Calculated properties

| compound | symmetry | theory | result |
|---|---|---|---|
| Ti5NbIr2 | P-4m2 | DFT (r2SCAN) | mean atoms-in-molecules (AIM) basin volume for Ti 11.2 Å3; mean atoms-in-molecules (AIM) basin volume for Nb 16.5 Å3; mean atoms-in-molecules (AIM) basin volume for Ir 27.1 Å3 |
| Zr4Ru3Rh | Pmmm | DFT (r2SCAN) | mean atoms-in-molecules (AIM) basin volume for Zr 13.2 Å3; mean atoms-in-molecules (AIM) basin volume for Ru 21.7 Å3; mean atoms-in-molecules (AIM) basin volume for Rh 21.5 Å3 |